Calculations on Ca2AlTaO6 (space group Fm-3m) with GGA-PBEsol yield a bulk modulus of 188 GPa. Calculations on SrInGaSnO6 (space group R3, No. 146) with MACE-MPA-0 (machine-learned potential) yield a bulk modulus of 125 GPa. With GGA-PBEsol, we obtain for half-Heusler MgPtSn a bulk modulus of 101 GPa. Calculations on Zn2Hg3Te5 (space group I-4m2, No. 119) with SevenNet-l3i5 (machine-learned potential) yield a bulk modulus of 37 GPa. With GGA-PBEsol, we obtain for Ti2Pt2SiGe (space group P-4m2, No. 115) a bulk modulus of 174 GPa. With PET-OMat-S (machine-learned potential), we obtain for CrTiWN3 (space group P3m1) a bulk modulus of 237 GPa. With GGA-PBEsol, we obtain for Rb3AuCl2 (space group I4/mmm, No. 139) a bulk modulus of 14 GPa. With PET-OMAD-S (machine-learned potential), we obtain for Be5Sc (space group P6/mmm, No. 191) a bulk modulus of 102 GPa. With GGA-PBEsol, we obtain for In3PAs2 (space group Imm2, No. 44) a bulk modulus of 59 GPa. With GGA-PBEsol, we obtain for Ba2Ge (space group Fm-3m, No. 225) a bulk modulus of 23 GPa. Calculations on Sc2AgGa (space group P4/mmm, No. 123) with GGA-PBEsol yield a bulk modulus of 90 GPa. Calculations on TiTaW2Si2 (space group Fmm2, No. 42) with MACE-MPA-0 (machine-learned potential) yield a bulk modulus of 267 GPa. Calculations on VNi5 (space group Cmmm, No. 65) with PET-OMat-S (machine-learned potential) yield a bulk modulus of 201 GPa. With GGA-PBEsol, we obtain for NiAgCu3Al2 (space group Cm, No. 8) a bulk modulus of 148 GPa. Calculations on In3AlP3Sb (space group R3m, No. 160) with GGA-PBEsol yield a bulk modulus of 63 GPa. Calculations on MnSb2 (space group I4/mcm, No. 140) with HSE yield a bulk modulus of 61 GPa. Calculations on ScZr3Al2 (space group P-4m2, No. 115) with GGA-PBEsol yield a bulk modulus of 93 GPa. With GGA-PBEsol, we obtain for Ca3TaN3 (space group Cmcm, No. 63) a bulk modulus of 87 GPa. With GGA-PBEsol, we obtain for HfPtNiCu (space group Pmmm) a bulk modulus of 198 GPa. Calculations on SnPbGe3Si3 (space group Pm, No. 6) with SevenNet-0 (machine-learned potential) yield a bulk modulus of 55 GPa. With PET-OMat-S (machine-learned potential), we obtain for MgNiPd2 (space group P4/mmm, No. 123) a bulk modulus of 129 GPa. Calculations on SrTa2Si2C (space group P4/mmm) with MACE-MPA-0 (machine-learned potential) yield a bulk modulus of 127 GPa. With HSE12, we obtain for Zr6CuIn (space group Pm-3, No. 200) a bulk modulus of 94 GPa. With r²SCAN, we obtain for HgCd3Te4 (space group I-42m, No. 121) a bulk modulus of 40 GPa.